Calculated properties

LAK run on NaLiWO4 [I-4] (remark: doubtful) finished: hole conductivity effective mass (directional harmonic mean) = 6.880 m₀
rev-vdW-DF2 run on NaNCO [Cmcm], pressure: 8 GPa (remark: doubtful) finished: hole conductivity effective mass (directional harmonic mean) = 3.180 m₀
r²SCAN+D3(BJ) run on CuC2N3 [Cmcm] (remark: doubtful) finished: hole conductivity effective mass (directional harmonic mean) = 1.010 m₀
GGA-PBEsol run on SnGa4S7 [Pc], biaxially strained by +1% in the (001) plane finished: hole conductivity effective mass (directional harmonic mean) = 1.363 m₀, strain energy Es = 0.975 meV per atom, average in-plane stress (tensile positive) = 0.769 GPa
r²SCAN+D3(BJ) run on C6H4BrN3 [Fdd2] finished: hole conductivity effective mass (directional harmonic mean) = 3.018 m₀
GGA-PBEsol run on In2AlGaSe4 [P1] finished: hole conductivity effective mass (directional harmonic mean) = 0.302 m₀
BLYP run on ordered Mg0.4Zn0.6O [Imm2], biaxially strained by -3% in the (001) plane (remark: doubtful) finished: hole conductivity effective mass (directional harmonic mean) = 0.879 m₀
GGA-PBEsol run on ordered Al0.5Ga0.5N [P3m1], under uniaxial strain of +2.4% in the [0001] direction finished: hole conductivity effective mass (directional harmonic mean) = 0.561 m₀, strain energy Es = 6.679 meV per atom, stress along the uniaxial loading direction (positive for tension) = 8.320 GPa
rev-vdW-DF2 run on Li2GeCl4 [I4/mmm] finished: hole conductivity effective mass (directional harmonic mean) = 0.214 m₀
LDA run on Sn2OF2 [P42/nmc] finished: hole conductivity effective mass (directional harmonic mean) = 1.324 m₀
r²SCAN run on MgBeZn4S6 [Cm], under uniaxial strain of -1% in the [100] direction finished: hole conductivity effective mass (directional harmonic mean) = 0.645 m₀, strain energy Es = 0.617 meV per atom, stress along the uniaxial loading direction (positive for tension) = -0.956 GPa
r²SCAN run on wolframite InNbO4, under uniaxial strain of +1.5% in the [010] direction (remark: doubtful) finished: hole conductivity effective mass (directional harmonic mean) = 2.031 m₀
MS1 run on CaAt2 [P-3m1] finished: hole conductivity effective mass (directional harmonic mean) = 0.660 m₀
r²SCAN+rVV10 run on ordered W0.5Mo0.5AsBr [P3m1] finished: hole conductivity effective mass (directional harmonic mean) = 3.510 m₀
r²SCAN run on Pb3Cd2Se5 [R-3m] finished: hole conductivity effective mass (directional harmonic mean) = 0.493 m₀
LDA run on α-O [C2/m], -3% biaxial strain in the (100) plane (remark: doubtful) finished: hole conductivity effective mass (directional harmonic mean) = 4.281 m₀